With PBEsol, we obtain for NaAsTi₂O₆ (C2/m) a mh* (harmonic average over directions) of 1.304 m_e, a polycrystalline shear modulus in the Voigt-Reuss-Hill approximation of 45.86 GPa, a Hill Young's modulus EH of 115.8 GPa, a VRH Poisson's ratio of 0.262 and a vL (polycrystal) of 6.271 km s⁻¹.

Calculations on GaB₃N₄ (P4̄3m) with WC yield a mh* (harmonic average over directions) of 0.668 m_e.